Computed values

Q: What does transition-state theory on r2SCAN+rVV10 give for the etch step (*Si)3SiH + H2O(g) + H2O(g) → (*Si)3Si(OH) + H2(g) + H2O(g) (H2O replacing H, with a second H2O as the proton's relay) on Si(111) covered by 1 ML H (one per top Si atom) (1.15 nm² surface cell) (remark: this method missed its lab check on barriers)?
A: The common logarithm of the elementary-step rate constant in s⁻¹ at 25 °C, referenced to the adsorbed state is -6.8, the common logarithm of the elementary-step rate constant in s⁻¹ at 250 °C, referenced to the adsorbed state is 0.3 and the common logarithm of the elementary-step rate constant in s⁻¹ at 600 °C, referenced to the adsorbed state is 3.9.